Computed values

Formula & System & Functional & Remark & Lowest phonon scattering resonance frequency (sharp or broad) from phase-shift analysis [THz] \\
\hline
c-In$_2$O$_3$ & zinc interstitial, charge state +2 & r2SCAN + T-matrix & not checked against measurements; the defect's scattering is probably a little low; a charged defect's resonance can depend on the cell's size & 2.0 \\